Computed values

A15 Mo3Ge (Pm-3n) by r2SCAN, Reuss's bound at 300 K => bulk modulus in the Reuss approximation at T = 300 K from the r2SCAN meta-GGA 245.7 GPa
SrYScTe4 (P2/m) by r2SCAN, Reuss's bound at 300 K => bulk modulus in the Reuss approximation at T = 300 K from the r2SCAN meta-GGA 32.0 GPa
monoclinic WGeAs (C2/m) by r2SCAN, Reuss's bound at 300 K => bulk modulus in the Reuss approximation at T = 300 K from the r2SCAN meta-GGA 157.5 GPa
hexagonal ZnTi4N3 (P63/mmc) by r2SCAN, Reuss's bound at 300 K => bulk modulus in the Reuss approximation at T = 300 K from the r2SCAN meta-GGA 189.8 GPa